GGA-PBEsol run on Ta₄AlSi(100) (I422, tetragonal), 6.2 Å thin film finished: surface energy = 3.17 J/m2
GGA-PBEsol run on Sc4Pt2AgZn (R-3m), (11-20) surface, 7.0 Å film finished: surface energy = 1.33 J/m2
MACE-MPA-0 (machine-learned potential) run on Zr₂Ti₂CrN₅(110) (I4/mmm, tetragonal), 6.6 Å thin film finished: surface energy = 1.27 J/m2
r²SCAN-L run on LiTaRuSi(110) (F4̄3m, cubic), 14.8 Å thin film (remark: doubtful: it includes the strain energy of another functional's geometry) finished: surface energy = 2.11 J/m2
MACE-MPA-0+D3(BJ) (machine-learned potential) run on B-tantala(001), 8.0 Å thin film finished: surface energy = 1.58 J/m2
HSE run on RuIr₃(0001) (P6₃/mmc, hexagonal), 10.9 Å thin film (remark: doubtful: it includes the strain energy of another functional's geometry) finished: surface energy = 2.67 J/m2
r²SCAN+SOC run on molybdenum dinitride (MoN₂) (P6̄m2, hexagonal), (112̄0) slab, 14.4 Å thin film finished: surface energy = 3.27 J/m2
SOGGA run on Sc₂CoGa(110) (Fm3̄m, cubic), 9.0 Å thin film (remark: not the ground state; doubtful: it includes the strain energy of another functional's geometry) finished: surface energy = 1.43 J/m2
r²SCAN run on LaRhNiSnSb (P4/nmm), (100) surface, 4.4 Å film finished: surface energy = 1.00 J/m2
mBEEF run on Y₂GeAs(001) (Cmcm, orthorhombic), 7.9 Å thin film (remark: doubtful: it includes the strain energy of another functional's geometry) finished: surface energy = 1.16 J/m2
HSE run on Pb₇S₅Se₂(110) (P1̄, triclinic), 8.2 Å thin film finished: surface energy = 0.31 J/m2
OFR2 run on Pd₂Au(001) (C2/c, monoclinic), 9.2 Å thin film (remark: doubtful: it includes the strain energy of another functional's geometry) finished: surface energy = 1.33 J/m2